Simulation summary

Formula, Symmetry, System, experimental value, Theory, Remark, Result
H4SnN2F2, #12, "nanosheet, 1 ML", -, vdW-DF-C09, doubtful: it includes the strain energy of another functional's geometry, formation energy -1.03 eV per atom
Y3Sc2AlN6, #156, -, -, DFT-PBE, -, formation energy -1.59 eV per atom
diamond cubic Si, #227, "(001) face, 6.8 Å thick hydrogen-passivated film", -, HSE06@PBE, -, electron affinity 3.30 eV
SnP2S6, #146, "nanosheet, 2L", -, PBE+D3(BJ), -, mean distance to the nearest neighbour 2.095 Å; height between the outermost atoms 9.745 Å; mean spacing of the layers 6.425 Å
Li8Se3S, #221, -, -, PBE+D3(BJ), -, electron effective mass 0.31 electron masses
FeCo2, #187, "(11-20) face, 4.9 Å thick film", -, DFT (r2SCAN), -, work function 4.37 eV
RhCo3Si4, #146, "iridium replacing rhodium, in-plane biaxial strain of +1.6%, (0001) orientation (pseudocubic {111}), 1-in-4 substitution", -, DFT-PBEsol, doubtful: it includes the strain energy of another functional's geometry, substitution energy 0.28 eV
AuGaTe2, R3m, "(11-20) surface, 6.8 Å film", -, DFT-PBE, -, computed band gap 0.26 eV
Zr2TiN3, #164, "(10-10) face, 10.9 Å thick film", -, MACE-MPA-0 (machine-learned potential), -, surface energy 2.44 J/m²
W2MoS5Te, Cm, -, -, PBE+D3(BJ), -, volume 18.6 Å³ per atom
TaNb3As6P2, #8, -, -, DFT-PBE, -, mean distance from Nb to its 9 nearest neighbours 2.717 Å; mean distance from Ta to its 9 nearest neighbours 2.740 Å
orthorhombic tridymite (SiO2), #20, "(110) face, 4.4 Å thick film", SiO2 (amorphous): ionisation energy = 9.4 eV, HSE06@PBE, -, ionization energy 9.71 eV
InTe, C2/m, "(110) surface, 16.6 Å film", -, DFT-PBE, -, electron affinity 4.98 eV
1T-PtSe2, #164, "nanosheet, 2L", -, optB88-vdW, -, ionization energy 4.98 eV
WSnS2Se2, #156, "neutral missing selenium atom (next to 3 W), 24-atom simulation cell, with respect to the elemental phases", -, rev-vdW-DF2, -, formation energy 3.72 eV
SnSi3O8, #12, "nitrogen replacing oxygen (next to 3 Si), 6.25% N substitution", -, DFT-PBE, -, computed widest gap near the Fermi level 1.737 eV; computed gap between filled and empty levels 1.084 eV
SnGeS2Se2, C2/m, "sheet, 1 layer", -, DFT (LDA), -, ionization energy 5.91 eV
Co2AgCu, #8, "(010) face, 5.2 Å thick film", -, DFT-PBEsol, -, surface energy 1.87 J/m²
BiSb3Se4Te2, #6, "nanosheet, 2L", -, DFT (LDA), doubtful, ionization energy 5.38 eV
HfSn3Si2Ge2O16, #25, -, -, DFT-PBE, -, mean distance from Hf to its 6 nearest neighbours 2.071 Å
ZrAs2, #62, "neutral missing arsenic atom (8-fold site), supercell of 24 atoms", -, DFT (r2SCAN), -, mean outward shift of the defect site's first shell of neighbours -0.062 Å; largest shift of a host atom 0.192 Å
PdNiGaAs, #31, "platinum replacing palladium, 1 of 8 replaced", -, DFT (r2SCAN), -, substitution energy -0.19 eV
1T-SnSSe, -, -, -, DFT (LDA), -, volume 23.0 Å³ per atom
Cd6S3TeSe2, P31m, "(10-10) surface, 13.0 Å film", -, DFT (r2SCAN), -, ionization energy 5.96 eV